Computed values

Within r2SCAN meta-GGA, a GaN channel with an a-Be0.9Mg0.1O dielectric (remark: a learned potential made the glass) is found to have a dielectric film density of 2.426 g/cm³ and an optical permittivity of the dielectric of 2.646.

Within r2SCAN meta-GGA, a 1L-WSe2 channel with an a-Hf0.8P0.2O2.1 dielectric (remark: a learned potential made the glass; this method failed its lab check) is found to have a dielectric film density of 6.860 g/cm³ and an optical permittivity of the dielectric of 3.369.

Within r2SCAN meta-GGA, a GaN channel with an a-Ca2Y2O5 dielectric (remark: a learned potential made the glass) is found to have a dielectric film density of 3.921 g/cm³ and an optical permittivity of the dielectric of 3.492.

Within r2SCAN meta-GGA, amorphous B0.9Sc0.1O1.5 on GaN (remark: a learned potential made the glass) is found to have a dielectric film density of 1.759 g/cm³ and an optical permittivity of the dielectric of 2.091.

a 4H-SiC channel with an a-Ta0.7Al0.3O1.89N0.21 dielectric was studied in r2SCAN meta-GGA (remark: a learned potential made the glass), where its dielectric film density equals 6.134 g/cm³ and its optical permittivity of the dielectric equals 3.740.

a 4H-SiC channel with an a-Ti0.6Si0.4O1.71N0.19 dielectric was studied in r2SCAN meta-GGA (remark: a learned potential made the glass), where its dielectric film density equals 2.764 g/cm³ and its optical permittivity of the dielectric equals 3.541.

Within r2SCAN meta-GGA, amorphous Pr1O1.29N0.14 on 4H-SiC (remark: a learned potential made the glass) is found to have a dielectric film density of 6.132 g/cm³ and an optical permittivity of the dielectric of 4.596.

a 4H-SiC channel with an a-Si0.9Hf0.1O1.45N0.36 dielectric was studied in r2SCAN meta-GGA (remark: a learned potential made the glass), where its dielectric film density equals 2.950 g/cm³ and its optical permittivity of the dielectric equals 2.550.

an InGaAs2 channel with an a-HfTiO4 dielectric was studied in r2SCAN meta-GGA (remark: a learned potential made the glass; this method failed its lab check), where its dielectric film density equals 6.182 g/cm³ and its optical permittivity of the dielectric equals 4.397.

Within r2SCAN meta-GGA, amorphous Ga0.9Ti0.1O1.55 on InAlAs2 (remark: a learned potential made the glass; this method failed its lab check) is found to have a dielectric film density of 4.865 g/cm³ and an optical permittivity of the dielectric of 3.555.

Within r2SCAN meta-GGA, amorphous Y0.7Ca0.3O1.35 on GaN (remark: a learned potential made the glass) is found to have a dielectric film density of 4.286 g/cm³ and an optical permittivity of the dielectric of 3.585.

Within r2SCAN meta-GGA, a Ge channel with an a-Ti0.6Hf0.4O2 dielectric (remark: a learned potential made the glass; this method failed its lab check) is found to have a dielectric film density of 5.607 g/cm³ and an optical permittivity of the dielectric of 4.509.

amorphous Y0.9Ta0.1O1.6 on monolayer MoSe2 was studied in r2SCAN meta-GGA (remark: a learned potential made the glass; this method failed its lab check), where its dielectric film density equals 5.282 g/cm³ and its optical permittivity of the dielectric equals 3.793.

Within r2SCAN meta-GGA, a Si channel with an a-Mg0.7Hf0.3O1.3 dielectric (remark: a learned potential made the glass; this method failed its lab check) is found to have a dielectric film density of 5.459 g/cm³ and an optical permittivity of the dielectric of 3.300.

amorphous Zr0.9Hf0.1O1.71N0.19 on AlGaAs2 was studied in r2SCAN meta-GGA (remark: a learned potential made the glass; this method failed its lab check), where its dielectric film density equals 5.566 g/cm³ and its optical permittivity of the dielectric equals 4.765.

Within r2SCAN meta-GGA, a 4H-SiC channel with an a-Hf0.8Be0.2O1.8 dielectric (remark: a learned potential made the glass) is found to have a dielectric film density of 8.361 g/cm³ and an optical permittivity of the dielectric of 3.982.

a SiGe3 channel with an a-Y0.9Hf0.1O1.55 dielectric was studied in r2SCAN meta-GGA (remark: a learned potential made the glass; this method failed its lab check), where its dielectric film density equals 5.398 g/cm³ and its optical permittivity of the dielectric equals 3.821.

an AlGaAs2 channel with an a-Ta0.6La0.4O2.1 dielectric was studied in r2SCAN meta-GGA (remark: a learned potential made the glass; this method failed its lab check), where its dielectric film density equals 6.971 g/cm³ and its optical permittivity of the dielectric equals 3.985.

Within r2SCAN meta-GGA, a GaN channel with an a-Ga0.8Si0.2O1.6 dielectric (remark: a learned potential made the glass) is found to have a dielectric film density of 4.233 g/cm³ and an optical permittivity of the dielectric of 2.976.

a 1L-MoS2 channel with an a-Si0.6Al0.4O1.8 dielectric was studied in r2SCAN meta-GGA (remark: a learned potential made the glass; this method failed its lab check), where its dielectric film density equals 2.327 g/cm³ and its optical permittivity of the dielectric equals 2.228.

Within r2SCAN meta-GGA, a GaN channel with an a-Ga0.6Hf0.4O1.24N0.31 dielectric (remark: a learned potential made the glass) is found to have a dielectric film density of 6.877 g/cm³ and an optical permittivity of the dielectric of 4.051.

Within r2SCAN meta-GGA, a 1L-MoS2 channel with an a-Ga0.8Nb0.2O1.7 dielectric (remark: a learned potential made the glass; this method failed its lab check) is found to have a dielectric film density of 4.458 g/cm³ and an optical permittivity of the dielectric of 3.368.

a Ge channel with an a-Hf0.8Zr0.2O1.22N0.52 dielectric was studied in r2SCAN meta-GGA (remark: a learned potential made the glass; this method failed its lab check), where its dielectric film density equals 8.613 g/cm³ and its optical permittivity of the dielectric equals 5.114.

Within r2SCAN meta-GGA, a 4H-SiC channel with an a-Sc0.6Ga0.4O1.5 dielectric (remark: a learned potential made the glass) is found to have a dielectric film density of 4.080 g/cm³ and an optical permittivity of the dielectric of 3.762.